| compound | space group | theory | V/N [Å3/atom] |
|---|---|---|---|
| CdZn4Be3Se8 | Cmm2, orthorhombic | r²SCAN | 21 |